Computed values

Mo1 N4 Ti1 Zn2 [Pc] / DFT-r2SCAN / magnetic moment 0.00 Bohr magnetons per atom
K1 La5 Li1 Mo1 O18 Tc4 [Pc] / DFT-HSE06 / cell volume per atom 12.5 A^3/atom
C15H7N5Se [P21] / r2SCAN+D4 / E_form 0.15 eV per atom
LiAlH4 [P21/c] / DFT-r2SCAN / reaction energy for H2 evolution 0.23 eV per molecule / first-stage gravimetric H2 release capacity 5.31 %
Al1 Mg1 Se5 Y1 Zn1 [P3m1] / optB86b-vdW / E_form -1.16 eV per atom
Ca2 Ta1 Te4 [P-1] / PET-MAD, harmonic, on a structure that the potential relaxed and DFT didn't / minimum optical mode frequency at Γ from a machine-learning force field (MLFF, imaginary modes negative) -38 1/cm / maximum phonon frequency at Γ from a machine-learned interatomic potential (no NAC) 226 1/cm / lowest vibrational wavenumber among modes that double the unit cell (machine-learned force field, negative when imaginary) -38 1/cm / most negative phonon frequency (MLIP, 0 if no imaginary modes) -38 1/cm / highest phonon frequency from a machine-learned interatomic potential 229 1/cm
Ir1 Mn3 [P63/mmc] / DFT-r2SCAN / K0 136 GPa
C1 Mn2 Tc1 [Cmcm] / DFT-r2SCAN / E_form 0.02 eV per atom